Simulation summary

[HISS] alpha-aluminum(III) oxide, vacant O site next to a substitutional Mg impurity at the Al site, overall spin moment 0 μB when the defect charge is +1, 1 μB when it is 0 (remark: such barriers missed their lab check, and real ones can be far lower): electron capture barrier Eb (classical, CCD, initial charge state q = +1) = 1.75 eV, Marcus-theory energy barrier to electron capture, initial charge +1 = 1.49 eV, classical hole trapping barrier from configuration-coordinate potential energy curves, defect charge 0 before capture = 1.42 eV, ΔEb for h⁺ capture (Marcus), initial charge state 0 = 1.31 eV
[r2SCAN] baddeleyite-type hafnium(IV) oxide, H in an interstitial position next to a substitutional Y impurity at the Hf site, spin state with total moment 1 μB for defect charge -1 and 0 μB for defect charge -2, metastable form of the defect at charge -1 (remark: one charge is never the lowest (negative U); the pair isn't bound at some charges; the host also self-traps holes; from an extrapolated curve; such barriers missed their lab check, and real ones can be far lower): classical hole trapping barrier from configuration-coordinate potential energy curves, defect charge -2 before capture = 0.11 eV
[HSE06] monoclinic ZrO2 (P21/c), Ti on Zr's site, net spin 2 μB at charge +2 and 1 μB at charge +1 (remark: the same atoms are lower as another defect; the host also self-traps holes; from an extrapolated curve; such barriers missed their lab check, and real ones can be far lower): classical hole trapping barrier from configuration-coordinate potential energy curves, defect charge +1 before capture = 0.19 eV, ΔEb for h⁺ capture (Marcus), initial charge state +1 = 0.21 eV